Ca₂GaPt₂ (Immm, No. 71) by PET-OMat-S (machine-learned potential) → B0 81 GPa
Au₃CoIn₄ (P-3m1, No. 164) by PET-OMat-S (machine-learned potential) → B0 78 GPa
Fe₂SnTi (P4/mmm, No. 123) by PBEsol → B0 201 GPa
Ba₅CuZn₄ (P4/mmm, No. 123) by PBEsol → B0 25 GPa
Al₅AsN₃P (Imm2, No. 44) by PET-MAD-S 1.6 (machine-learned potential) → B0 143 GPa
MgTiIrAl (F-43m) by r²SCAN → B0 162 GPa
Co₃Ni₃Pd₂ (Pmmm, No. 47) by EAM (force field) → B0 164 GPa
CdGeLi₂S₃Se (Cm, No. 8) by PBEsol → B0 42 GPa
InSr (P6₃/mmc, No. 194) by HSE06 → B0 21 GPa
CsK5Sb2 (P3m1) by r²SCAN → B0 12 GPa
lithium aluminum disulfide (I-42d, No. 122) by LDA → B0 53 GPa
MnNiSc₂ (P4/mmm, No. 123) by PET-OMat-S (machine-learned potential) → B0 78 GPa
Ba₂IrO₆Pd (Fm-3m, No. 225) by CHGNet 0.3.0 (machine-learned potential) → B0 104 GPa
lacunar spinel GaS₈Ti₄ by r²SCAN → B0 69 GPa
Al₂MnO₆Sn (R3, No. 146) by r²SCAN → B0 198 GPa
ordered In₀.₇₅Ga₀.₂₅As₀.₇₅Sb₀.₂₅ (Amm2, No. 38) by r²SCAN → B0 55 GPa
NSc₂YZn (P4/mmm, No. 123) by PBEsol → B0 103 GPa
Rb5CuO2Te (P4/mmm) by r²SCAN → B0 22 GPa
Nb2Pt2Se5Te3 (P3m1) by r²SCAN+rVV10 → B0 39 GPa
C₃Si₄Sn₅ (Pm, No. 6) by PET-OMat-S (machine-learned potential) → B0 69 GPa
Cs₂O₆PdTe (P-3m1, No. 164) by PBEsol → B0 35 GPa
CuHf (Pm-3m, No. 221) by MACE-MPA-0 (machine-learned potential) → B0 121 GPa
OPbTi₃ (Pm-3m, No. 221) by SevenNet-0 (machine-learned potential) → B0 186 GPa
BaO₃Zn₂ (Immm, No. 71) by r²SCAN → B0 128 GPa
Sc₄Se₃Sn (Cmmm, No. 65), cell parameters taken from Sc₄GeSe₃ by HSE06 → B0 98 GPa
CoMo₃Ru₄ (Cmm2, No. 35) by MACE-MPA-0 (machine-learned potential) → B0 248 GPa
NbO₈Rb₃ (I-42m, No. 121) by MACE-MPA-0 (machine-learned potential) → B0 40 GPa
Ni₂RhTa (P4/mmm, No. 123) by PET-OMat-S (machine-learned potential) → B0 224 GPa
Mn3Ni (I4/mmm) by PET-OMat-S (machine-learned potential) → B0 129 GPa
niobium digermanide (Pnma, No. 62) by PBEsol → B0 148 GPa
Al₃FeZr₂ (P6₃/mmc, No. 194) by MACE-MPA-0 (machine-learned potential) (remark: not the ground state) → B0 124 GPa
Fe₂IrPd₈ (C2/m, No. 12) by MACE-MPA-0 (machine-learned potential) → B0 178 GPa